Simulation summary

When NaIn2Br3 in Immm is calculated with HISS+SOC, the calculated Eg is 2.41 eV.

When Zr10MnW in P-1 is calculated with HSE06, the calculated Eg is 0.00 eV.

We ran r2SCAN on the calcium hafnium sulfide Ca₂HfS₄ in Pbam (keeping the Sr₂HfS₄ lattice) and found that its calculated Eg is 2.05 eV.

When Ga₄SiC₄ in P6₃mc (ε_biax = +1.5% in the (0001) plane) is calculated with GLLB-SC, the calculated Eg is 1.52 eV.